Ge substituting for one Ir atom 2.2 Å beneath the stepped Ir(211) surface by rev-vdW-DF2 → Ge z-coordinate relative to the top atoms of the clean slab (positive towards vacuum) -2.28 Å, off-site displacement of Ge 0.04 Å, nearest-neighbor Ge–Ir distance 2.58 Å, Bader charge on Ge 0.74 e, maximum host-atom displacement Δr_max 0.09 Å
Ge substituting for one Co atom at a depth of 0.1 Å in Co/Si-terminated CoSi(100) by rev-vdW-DF2 → Ge z-coordinate relative to the top atoms of the clean slab (positive towards vacuum) 0.56 Å, off-site displacement of Ge 0.65 Å, nearest-neighbor Ge–Si distance 2.47 Å, nearest-neighbor Ge–Co distance 2.70 Å, Bader charge on Ge 0.01 e, maximum host-atom displacement Δr_max 0.23 Å